Computed values

compound	symmetry	system	method	result
Ca1 Fe1 Mg1 Na1 O12 Si4	C2, no. 5	-	derived from displacements and Berry phases for the dielectric response (r2SCAN+U)	average frequency ω$_{avg}$ of the polar lattice vibrations 255 1/cm
Zr10In3Bi3	P-62m	gap: HSE06	r2SCAN+rVV10, with independent particles	thickness for OD 3 at 193 nm 48 nm; refractive index n of the film at 193 nm 1.87; film k at 193 nm 2.23